| Compound | Space group | System | Method | Remark | Result |
|---|---|---|---|---|---|
| Zr2In5Te2 | No. 139 | - | r2SCAN+rVV10 | - | calculated density 7.50 g/cc; energy above the lowest-energy combination of other phases 62 meV/atom; cohesive energy of the solid 3.79 eV atom⁻¹; density of states at the Fermi energy 0.21 per eV per atom |
| ordered K0.5Li1.5Si2O5 | No. 12 | - | r2SCAN+rVV10 | - | G-modulus 31 GPa; modulus of elasticity in tension 78 GPa |
| LiV3O4 | No. 221 | - | r²SCAN | - | G-modulus 100 GPa; modulus of elasticity in tension 257 GPa |
| Ba3SrSn2RuO10 | P4/nmm | (001) surface | r²SCAN | on (001), O next to Ba, H to Ba and O | ETS(H2O dissociation, r²SCAN) -0.72 eV |
| RhIn2Ga | No. 136 | - | r2SCAN+rVV10 | - | calculated density 8.15 g/cc; energy above the lowest-energy combination of other phases 24 meV/atom; cohesive energy of the solid 3.93 eV atom⁻¹; density of states at the Fermi energy 0.36 per eV per atom |
| RbTa2O5F | No. 119 | - | HSE06 | - | computed minimum direct band gap 5.47 eV |
| AlGeP | No. 156 | - | r²SCAN | - | electronic dielectric permittivity εel (r2SCAN meta-GGA) 9.79 |
| LiCuZn2Ga2Si6S6 | No. 12 | - | HSE06 | - | computed band-gap energy 1.25 eV |
| Hf5Si3 | No. 193 | compare: mixture | RPBE against the same mixture relaxed again | - | RPBE formation energy with respect to the mixture of competing phases 35 meV/atom |
| PtGeTe | No. 29 | - | HSE06 | - | computed minimum direct band gap 0.81 eV; computed Eg^SOC 0.33 eV |
| Zr5AgIn3 | P63/mcm | - | r²SCAN | - | incompressibility 103 GPa |
| La4Si2AsO8Cl | P21/m | - | r2SCAN+rVV10 | - | net spin moment 0.00 μB per atom |
| Ta48MnSi15 | No. 1 | - | r²SCAN | - | incompressibility 214 GPa |
| Cu5O5N | No. 2 | - | r2SCAN+U+rVV10 | - | incompressibility 67 GPa |
| Co2O3 (dicobalt trioxide) | No. 8 | - | r2SCAN+U+rVV10 | - | formation enthalpy -0.96 eV atom⁻¹ |
| Mo2OsAs7 | No. 139 | (211) surface | r²SCAN | - | r²SCAN adsorption energy E_ads of molecularly adsorbed H2 -0.48 eV |